Calculated properties

Crystal  Case  Functional  Remark  Result
reaction CpH* → (Cp)* + H* on Ni-terminated δ-Ni2Si(100) (axes b < a < c)  -  r2SCAN+rVV10//rev-vdW-DF2  not checked against measurements  reaction energy (each species adsorbed separately) 0.43 eV
decomposition of chemisorbed or physisorbed CH3CH(CH3)NC(CH3)NC(CH2)CH3 to surface-bound CH3CH(CH3)NC(CH3)NC(CH)CH3 and H on Co/Si-terminated CoSi(100)  -  optB88-vdW//rev-vdW-DF2  not checked against measurements  reaction energy (each species adsorbed separately) 1.15 eV
cyclo[C(CO)CHCHCHCH]* → cyclo[C(C)CHCHCHCH]* + O* on Rh(211)  -  optB88-vdW//rev-vdW-DF2  not checked against measurements  reaction energy (each species adsorbed separately) -0.14 eV
CH3C* + O* → CH2C* + OH* step on the (0001) surface of Co  -  r2SCAN+rVV10//rev-vdW-DF2  not checked against measurements  reaction energy (each species adsorbed separately) 0.16 eV
cyclo[CH(SiH3)CHCHCHCH]* -> (Cp)* + SiH3* on Si-terminated Mo3Si(110)  -  optB88-vdW//rev-vdW-DF2  not checked against measurements  reaction energy (each species adsorbed separately) 0.04 eV
loss of one H atom from adsorbed BH3 to the Ru(10-11) surface, leaving BH2* and H*  -  r2SCAN+rVV10//rev-vdW-DF2  not checked against measurements  reaction energy (each species adsorbed separately) -0.48 eV
the reaction CNH2* → NH2* + C* on Si-terminated NbSi2(10-12)  -  optB88-vdW//rev-vdW-DF2  not checked against measurements; the surface itself rearranges  reaction energy (each species adsorbed separately) -0.73 eV
(10-10) face of GaN with no preadsorbed species  etch step COF2(g) → COF (on 1 Ga and 1 N) + F (on 1 Ga) (COF2 breaking its C-F bond), lateral cell size: 0.99 nm²  r2SCAN+rVV10  not checked against measurements  reaction energy (from the separated reactants to the product) -3.77 eV